DFT results

1. Ba2NiRuO6 [P-3m1]: Meep, on r2SCAN contrast of the mask's dense lines 99.9 %, mask's difference in best focus between two pitches 9.3 nm
2. zincblende CdTe: Meep, on r2SCAN with the gap of HSE06 contrast of the mask's dense lines 96.6 %, mask's difference in best focus between two pitches 5.5 nm
3. Ti₃MnCo₄ [Im3̄m]: Meep, on r2SCAN contrast of the mask's dense lines 92.3 %, mask's difference in best focus between two pitches 15.9 nm
4. V4AlGeC2 [P-6m2]: Meep, on r2SCAN contrast of the mask's dense lines 91.9 %, mask's difference in best focus between two pitches 7.2 nm
5. HfGaGe [Cmcm]: Meep, on r2SCAN contrast of the mask's dense lines 91.8 %, mask's difference in best focus between two pitches 10.0 nm
6. PrGaSi [Cmcm]: Meep, on r2SCAN contrast of the mask's dense lines 93.1 %, mask's difference in best focus between two pitches 11.9 nm
7. MgRhBi [Pnma]: Meep, on r2SCAN+rVV10 contrast of the mask's dense lines 93.7 %, mask's difference in best focus between two pitches 7.9 nm
8. Ti₂VW [Fm3̄m]: Meep, on r2SCAN contrast of the mask's dense lines 91.9 %, mask's difference in best focus between two pitches 15.7 nm
9. Tb₂CoGa₈ [P4/mmm]: Meep, on r2SCAN contrast of the mask's dense lines 92.0 %, mask's difference in best focus between two pitches 11.3 nm
10. Sr2NiIr2 [Immm]: Meep, on r2SCAN contrast of the mask's dense lines 94.6 %, mask's difference in best focus between two pitches 11.1 nm
11. Cr₂Ru [Fd3̄m]: Meep, on r2SCAN contrast of the mask's dense lines 91.4 %, mask's difference in best focus between two pitches 15.2 nm
12. Mg3Pd4Bi [R-3m]: Meep, on r2SCAN+rVV10 contrast of the mask's dense lines 95.7 %, mask's difference in best focus between two pitches 9.5 nm